| formula | case | method | remark | result |
|---|---|---|---|---|
| otherwise H-covered Si(001)-2×1 | reaction Cl* + H* → HCl(g) (recombinative desorption) at the two atoms of one dimer (Ge-Cl and Ge-H), 2.36 nm² cell | HSE06-D3(BJ)//r2SCAN+rVV10 | not checked against measurements | reaction energy with products at infinite separation 2.19 eV; energy change of reaction up to the adsorbed products 1.85 eV; energy of desorption of the gaseous product 0.34 eV |
| amorphous Ta2O5 with 4.7 OH per nm² | reaction O-H* + Hf(NMe2)4 → O-Hf(NMe2)3* + HNMe2 (Hf(NMe2)4 = tetrakis(dimethylamido)hafnium) at a full inhibitor layer of (dimethylamino)trimethylsilane (bound by SiMe3(NMe2) + H* → SiC3H9* + C2H7N; 3.9 per nm²), less one molecule per cell,, 1.27 nm² cell | optB88-vdW//r2SCAN+rVV10 | not checked against measurements; one patch of a glass that a learned potential made; the slab has a lower form | ΔEr for forming the adsorbed products from the non-interacting reactants -1.10 eV; overall reaction energy, separated reactants to separated products -1.09 eV |
| Cl transfer from Al(CH₃CH(CH₂)CH₃)3Cl* to the Al/Co-terminated CoAl(110) surface to give Al(CH₃CH(CH₂)CH₃)3* and Cl* | - | RPBE//rev-vdW-DF2 | this method puts whole depositions too far uphill | reaction energy at infinite separation of the adsorbed species -0.32 eV |
| amorphous Si₃N₄ with surface concentrations [F] = 4.3 nm⁻² and [NH] = 4.3 nm⁻² | etch step (*N)2SiF2 + COF2(g) → (*N)SiF3 + *N(COF) (COF2 breaking the Si-N back bond; once the site has reacted with 1 HF), Si center, neighbors before reaction F (1.58 Å), F (1.58 Å), N (1.72 Å) and N (1.74 Å), scission of the 1.72 Å bond, 1.16 nm² cell | RPBE//r2SCAN+rVV10 | not checked against measurements; its edge-sharing tetrahedra may be unusually reactive; one patch of a glass that a learned potential made; one site of one small amorphous model; the surface is metastable, as it has a lower form | product energy minus the sum of the isolated reactant energies -0.45 eV |
| Si(100) (2×1) reconstructed surface with every dimer atom capped by one H | reaction Si-H* + Mo(PhEt)2 → Si-Mo(PhEt)(PhEt·H)* (Mo(PhEt)2 = bis(ethylbenzene)molybdenum), lateral cell area: 1.18 nm² | r2SCAN+rVV10 | not checked against measurements; a structure isn't fully relaxed | ΔEr for forming the adsorbed products from the non-interacting reactants 0.12 eV |
| dissociation of adsorbed CO into C and O adatoms on the Si-terminated Mo₃Si(110) surface | - | RPBE//rev-vdW-DF2 | not checked against measurements | reaction energy at infinite separation of the adsorbed species 1.06 eV |
| SiHCl* → SiCl* + H* on the Ni/Si-terminated NiSi(010) surface (lattice parameters b < a < c) | - | r2SCAN+rVV10//rev-vdW-DF2 | not checked against measurements | reaction energy at infinite separation of the adsorbed species -0.26 eV |
| cyclo[C(CH)CCHCHCH]* → CHCCHCHCHC* on Si-terminated IrSi(011) (b < a < c) | - | RPBE//rev-vdW-DF2 | not checked against measurements | reaction energy at infinite separation of the adsorbed species 0.94 eV |
| O-transfer step from adsorbed HCHO to the Ru(10-15) surface, HCHO* → CH₂* + O* | - | rev-vdW-DF2 | not checked against measurements | reaction energy at infinite separation of the adsorbed species -0.94 eV |
| SiH* dissociation to H* and Si* on the Rh(111) surface | - | RPBE//rev-vdW-DF2 | not checked against measurements | reaction energy at infinite separation of the adsorbed species -0.03 eV |
| non-crystalline SiCN hydrogenated to 21 at.% H (cell formula Si₄₆N₃₂C₂₆H₂₈) | reaction Si-H + H2O → Si-OH + H2 of one molecule with one Si-H bond, for one reaction site picked to give a low-energy transition state, where H bonded to 1 Si is displaced from Si bonded to 1 H, 1 N and 2 C, breaking a 1.49 Å bond | PBE0-D3(BJ) on r2SCAN+rVV10 geometries | the same calculation in r2SCAN+rVV10 missed its lab check on reaction energies; the glass is a bond-switching model; this glass's gap and easiest reactions may be those of defects | overall reaction energy from the separated molecule and glass to the reacted glass and gaseous by-product (negative if exothermic) -0.87 eV |
| non-crystalline SiCN hydrogenated to 39 at.% H (cell formula Si₃₆N₂₂C₂₈H₅₄) | reaction Si-CH3 + NH3 → Si-NH2 + CH4 of one molecule with one Si-CH3 bond, a single 1.87 Å bond, picked for its low TS energy, between the attacked Si (bound to 2 N, 2 C) and the leaving C (bound to 3 H, 1 Si, angles to the bond 109°, 110°, 114°) | r2SCAN+rVV10 | this method missed its lab check on reaction energies; the glass is a bond-switching model | overall reaction energy from the separated molecule and glass to the reacted glass and gaseous by-product (negative if exothermic) -0.90 eV |
| Br-transfer step from adsorbed SiHBr to the W(110) surface, SiHBr* → SiH* + Br* | - | rev-vdW-DF2 | not checked against measurements | reaction energy at infinite separation of the adsorbed species -1.03 eV |
| the reaction MoOCl2* → MoCl2* + O* on Mo(111) | - | RPBE//rev-vdW-DF2 | this method puts whole depositions too far uphill | reaction energy at infinite separation of the adsorbed species 0.08 eV |
| the reaction NH2CH2CH2NH2* → NH2CH2CH2NH* + H* on Al/Ni-terminated NiAl(110) | - | optB88-vdW//rev-vdW-DF2 | not checked against measurements | reaction energy at infinite separation of the adsorbed species -0.03 eV |
| a-HfO₂ with a surface OH coverage of 6.7 per nm² | reaction nPrCOOH → C4H7O2* + H* (by O-H scission; nPrCOOH = butanoic acid), lateral cell area: 1.19 nm² | rev-vdW-DF2//r2SCAN+rVV10 | not checked against measurements; one patch of a glass that a learned potential made; other bonds change too | ΔEr for forming the adsorbed products from the non-interacting reactants -1.45 eV |